Simulation summary

Within ωB97X-D3(BJ), the gas-phase protolysis MoO2(acac)2 + HN(CH3)2 → MoO2(N(CH3)2)(acac) + Hacac (Hacac: acetylacetone (enol), acac: acetylacetonate) is found to have a d(Mo-O) for the reacting bond of reactant 1 of 2.00 Å, a Mo–O Mayer bond order in the first reactant (reacting bond) of 0.95, a Hirshfeld charge q_Mo in reactant 1 of 0.93 e, a H–N bond length (reacting bond, second reactant) of 1.01 Å and a Mayer bond order (MBO) of the reactive H–N bond in the second reactant of 0.98.
Within ωB97X-D3(BJ), the reactant complex of the gas-phase protolysis MoO2(acac)2 + N2H4 → MoO2(NH2NH)(acac) + Hacac (singlet; Hacac: acetylacetone (enol), acac: acetylacetonate) is found to have a r_Mo–O (bond cleaved in the reaction) of 1.99 Å, a Mayer bond index of the Mo-O bond that the reaction cleaves of 1.03, a r_H–N (bond cleaved in the reaction) of 1.01 Å, a Mayer bond index of the H-N bond that the reaction cleaves of 0.99, a Mo-N bond distance (bond that forms during the reaction) of 3.93 Å and a Mayer bond order (MBO) of the Mo–N bond created during the reaction of 0.00.
Within ωB97X-D3(BJ), the protolytic elimination of HF from MoO2F2 + H2O2 to form MoO2(OOH)F in the gas phase is found to have a distance between the newly bonded Mo and O atoms in the first product of 1.92 Å, a Mo–O Mayer bond order in the first product (new bond) of 1.04, a Hirshfeld charge of Mo in the first product of 1.01 e, a length of the new hydrogen–fluorine bond in the second reaction product of 0.93 Å and a Mayer bond order of the second product's new hydrogen–fluorine bond of 0.97.
the protolytic elimination of HCl from MoOCl3 + HCOOH to form MoO(HCOO)Cl2 in the gas phase was studied in ωB97X-D3(BJ), where its distance between the newly bonded Mo and O atoms in the first product equals 2.12 Å, its Mo–O Mayer bond order in the first product (new bond) equals 1.05, its Hirshfeld charge of Mo in the first product equals 0.80 e, its length of the new hydrogen–chlorine bond in the second reaction product equals 1.28 Å and its Mayer bond order of the second product's new hydrogen–chlorine bond equals 0.99.